{"compound": "low-density amorphous InGaZnO4 (5.53 g/cm³)", "system": "O atom (bonded to 2 In and 1 Ga; 3.21 Å from the defect) at an O vacancy (charge +2; the missing O was bonded to 2 In and 1 Ga; nearest metals In at 2.4 Å, In at 2.5 Å, Ga at 2.9 Å, Ga at 3.0 Å and Zn at 3.1 Å)", "method": "HSE06 on r2SCAN geometries", "remark": "such values missed their lab check; a learned potential made the glass", "C_Q(¹⁷O) [MHz]": 5.65}